Computed values

| Crystal | Symmetry | Method | Volume [Å^3/atom] |
|---|---|---|---|
| LuNi | Pnma | DFT (r2SCAN) | 18.4 |